- tetragonal Zr$_{4}$Co$_{4}$Ge$_{7}$ [I4/mmm]: DFT (r2SCAN) shear modulus of elasticity 100 GPa, modulus of elasticity 245 GPa
- orthorhombic ordered Mg$_{0.5}$Zn$_{0.5}$Se [Pmn2$_{1}$]: hybrid DFT (HSE06) calculated direct gap E$_{g}$^dir 2.98 eV, calculated band-gap energy (incl. SOC) 2.86 eV
- Mn2FeTaO6 [R3]: derived from displacements and Berry phases for the dielectric response (r2SCAN+U) average polar-mode frequency ⟨ω⟩ 259 cm^-1
- chalcopyrite BeSnAs$_{2}$: G0W0@r2SCAN G0W0 Fermi surface complexity factor for electrons 3.1, m$_{e}$* (G0W0, lightest direction) 0.23 m₀, m$_{e}$* (G0W0, heaviest direction) 1.45 m₀, assured electron Fermi-surface complexity factor N$_{v}$*K* at the G₀W₀ level 3.1, assured DOS mass m$_{d}$* for electrons from G₀W₀ 0.67 m₀
- Zr5AlPb2 [I4/mcm]: DFT (r2SCAN) (remark: the magnetic order is undecided) largest site-resolved magnetic moment 0.11 μ_B, net magnetization 0.05 T, modulus of the electron spin polarization P(E$_{F}$) 32 %, ferromagnetic stabilization energy relative to the lowest competing magnetic order 1 meV per magnetic atom
- RuAgSn4 [I422]: r2SCAN+rVV10 theoretical density 9.17 g/cc, decomposition energy (negative if stable) 121 meV atom⁻¹, atomisation energy per atom 3.95 eV per atom, DOS(E$_{F}$) 0.32 per eV per atom
- chalcopyrite CuGaS$_{2}$: r2SCAN+rVV10 shear modulus of elasticity 39 GPa, modulus of elasticity 102 GPa
- tetragonal Zn$_{2}$GeS$_{4}$ [I$\bar{4}$]: DFT (r2SCAN) (remark: without LO-TO splitting) highest optical phonon frequency at Γ 391 cm^-1
- triclinic LiNb$_{2}$O$_{5}$ [P1]: r2SCANh high-frequency dielectric constant 6.20, frequency of the lowest-lying optic mode at the zone centre 129 cm^-1, maximum zone-center phonon frequency with LO-TO splitting 875 cm^-1
- chalcopyrite CuAlSe$_{2}$ [I$\bar{4}$2d]: perturbation theory (r2SCAN) AMSET input high-frequency relative permittivity 7.0
- tetragonal Mn$_{2}$Al [I4/mmm]: r2SCAN+rVV10 formation energy from the elements -0.2 eV per atom
- trigonal AlGeP [P3m1]: G0W0 with spin-orbit coupling calculated band gap 1.4 eV
- pyrochlore Pt$_{2}$In$_{2}$O$_{7}$: DFT (r2SCAN) theoretical density 9.74 g/cc, decomposition energy (negative if stable) -113 meV atom⁻¹, atomisation energy per atom 4.57 eV per atom
- monoclinic CsNbOBr$_{4}$ [C2]: a calculation of effective masses (r2SCAN on HSE06's structure, without spin-orbit coupling) absolute CBM offset between spin channels 0.00 eV, energy separation to the next conduction band at the CBM 1.16 eV, minimum splitting between the top two valence bands near the VBM 0.06 eV, minimum eigenvalue of the hole effective-mass tensor 3.19 m₀, m$_{h}$* along the heaviest direction 11.1 m₀, magnitude of the exchange splitting of the valence band edge 0.00 eV
- L10 PdCd, wavelength: 633, thickness: 10: r2SCAN, from the optical spectrum plasma frequency of the conduction electrons 7.23 eV
- rhombohedral ZnMnTi2O6 [R3]: DFT (r2SCAN) volume per atom 11 Å³ per atom
- orthorhombic BaSr$_{2}$IrO$_{5}$ [Immm]: DFT (r2SCAN) formation energy from the elements -2.4 eV per atom
- monoclinic Li$_{2}$PdO$_{3}$ [C2/m], temperature: 300, grain: 20, mass of: Li, mass: 1.0: Boltzmann equation in r2SCAN, with Li's mass set to 1 four-phonon scattering fraction for heat-carrying modes at 300 K from the Boltzmann transport equation with r2SCAN and an altered atomic mass for one element 9.2 %, κ-weighted median phonon MFP at 300 K with mass substitution on one element (Boltzmann transport, r2SCAN meta-GGA) 46.0 nm, lattice thermal conductivity along the a axis at 300 K from the Boltzmann transport equation in r2SCAN with the atomic mass of one element changed 21.07 W/(m·K), κ$_{L}$ along b at 300 K (r2SCAN, phonon BTE, modified mass for one element) 18.92 W/(m·K), c-axis lattice thermal conductivity at 300 K from the Boltzmann transport equation in r2SCAN with the atomic mass of one element altered 10.98 W/(m·K), direction-averaged κ$_{L}$ (20 nm grains, 300 K, r²SCAN phonon BTE, one element's mass changed) 5.72 W/(m·K)
- L12 AgAu$_{3}$ [Pm$\bar{3}$m]: r2SCAN, from the Fermi surface direction-averaged plasma frequency 8.53 eV
- HoRh2P2 [P4/nmm], (112) surface: DFT (r2SCAN) surface energy 1.0 J m⁻²
- trigonal Mg$_{2}$In$_{2}$S$_{5}$ [P$\bar{3}$m1]: hybrid DFT (HSE06) calculated band gap 2.2 eV
- rhombohedral Sc$_{3}$AlO$_{6}$ [R$\bar{3}$]: HSE06 with independent particles HSE06 Abbe number 48.1, electronic dielectric constant ε$_{∞}$ (HSE06, IPA) 3.56
- rhombohedral La$_{2}$Pd$_{6}$Sb [R$\bar{3}$m]: DFT (r2SCAN) shear modulus of elasticity 33 GPa, modulus of elasticity 91 GPa
- La2ReO5 [I4/m]: evGW0 from r2SCAN smallest direct gap from eigenvalue self-consistent GW0 2.64 eV
- rhombohedral In$_{3}$SiO$_{6}$ [R$\bar{3}$]: anisotropic Eliashberg theory in r2SCAN T$_{c}$ (anisotropic Eliashberg, r2SCAN) 5.4 K
- monoclinic CaCu$_{2}$Sc$_{2}$O$_{6}$ [C2/m]: r2SCAN+U theoretical density 4.65 g/cc, decomposition energy (negative if stable) 273 meV atom⁻¹
- orthorhombic S [Pnnm]: HSE06+D3 formation energy from the elements 0.0 eV per atom [expt.: S (monoclinic, P21/c): formation enthalpy = 0.3 kJ/mol (298 K)]
- Y6Ag2In [Immm]: DFT (r2SCAN) magnetization M 0.0 μ_B/atom
- orthorhombic CdAsP [Pna2$_{1}$], temperature: 300: DFT (r2SCAN) r2SCAN BTE lattice thermal conductivity along c at 300 K 6.52 W/(m·K)
- Ti$_{2}$InN MAX phase: DFT (r2SCAN) relative spread of the superconducting gap over the Fermi surface (r2SCAN, with any SOC correction) 119 %, defect-free London length λ$_{L}$ calculated with r2SCAN, including the spin-orbit correction if any 70 nm, clean-limit coherence length (r2SCAN, with any SOC correction) 327 nm, λ$_{ep}$⟨(ħω)²⟩ in r²SCAN, including any correction for spin–orbit coupling 537 meV², r2SCAN logarithmically averaged phonon energy ħω_log, with the spin-orbit coupling correction if any 27.7 meV
- orthorhombic ordered Hg$_{0.25}$Zn$_{0.75}$Te [Pmn2$_{1}$]: a fit to the RPA's screening (on r2SCAN's bands) inverse range of the dielectric screening 1.16 Å⁻¹
- Ca2Sc2Sn2O [I4/mmm]: Boltzmann equation in the hybrid HSE06 (remark: without scattering by electrons; metallic, and in good metals electrons carry most of the heat; the lattice part leaves out scattering by electrons, so may be too high) max-to-min anisotropy ratio of the phonon thermal conductivity at 300 K from HSE06 BTE calculations 3.46, lowest directional lattice thermal conductivity at 300 K from the Boltzmann transport equation with HSE06 1.97 W/(m·K), mean phonon thermal conductivity at 300 K from Boltzmann transport with the HSE06 hybrid functional 5.21 W/(m·K)